| crystal | symmetry | case | functional | longest Ba bond length in the first coordination shell [Å] |
|---|---|---|---|---|
| Ba$_4$SbICl$_4$ | Cm | under uniaxial strain of +1.5% in the [010] direction | r²SCAN | 3.779 |